RPBE on r²SCAN geometries run on Nb4N3 [#139], Ag atom occupying a Nb lattice site (AgNb), lowest of the nonequivalent sites, elemental-reference or zero-vacancy-energy bounds for the rich limits, equilibrium with other compounds disregarded (remark: not checked against measurements) finished: Ag impurity formation energy in the Nb-rich limit, referenced to bulk Ag = 3.20 eV, Ag impurity formation energy in the N-rich limit, referenced to bulk Ag = 1.83 eV